Crystal  Symmetry  Functional  Remark  Enthalpy of formation [eV per atom]
Ti4NbCu3  P4/mmm, tetragonal  DFT-PBEsol  -  -0.03
Ba2Zn2AsSbF2  P4mm  r2SCAN+rVV10  doubtful: it includes the strain energy of another functional's geometry  -2.08
SrCd2As2O8  R-3, rhombohedral  SevenNet-l3i5 (machine-learned potential)  -  -1.54
Nb6CN2  P-31m  DFT-PBEsol  -  -0.91
Mg4AuCu3  P4/mmm, tetragonal  PET-MAD-S 1.6 (machine-learned potential)  -  -0.21
YHfZr  P3m1, trigonal  BEEF-vdW  -  0.15
HfSn2C3  P3m1, trigonal  MS0  -  0.47
InYO2  P6_3/mmc, hexagonal  rev-vdW-DF2  -  -1.80
K2Li2HfSe4  C2/m, monoclinic  DFT-r2SCAN  -  -1.53
VPdGeSi  Pmn21  DFT-PBEsol  -  -0.32
Ru5RhAl6  P4/mmm, tetragonal  DFT (LDA)  doubtful: it includes the strain energy of another functional's geometry  -0.70
Sr2H3Br  P-3m1, trigonal  DFT-r2SCAN  -  -1.17
AlZr2Sn  I4/mmm  DFT-r2SCAN  -  -0.49
Ta2W3Ge  R-3m, rhombohedral  MACE-MPA-0 (machine-learned potential)  -  0.03
MoAl  Pmma  RPA@r2SCAN  -  -0.11
FrKAg2Te2  P-3m1, trigonal  PET-MAD-S 1.6 (machine-learned potential)  -  -0.75
LaLuTa2O8  C2  DFT-r2SCAN  -  -3.50
Ca2Cd2SiGe  Imma, orthorhombic  r2SCAN+D3(BJ)-ATM  -  -0.46
Ga7P6As  R3m, rhombohedral  DFT-PBEsol  -  -0.39
Ga4AlBN2As4  Cm, monoclinic  DFT-PBEsol  -  -0.07
Ag2GaAl2  P2/m, monoclinic  DFT-r2SCAN  -  0.13
CsAuTeSe2  C2/c, monoclinic  OFR2  -  -0.52
In3Ga  Pm-3m  WC  -  0.04
SrCa3Cl4Br4  Cm, monoclinic  SevenNet-l3i5 (machine-learned potential)  -  -2.29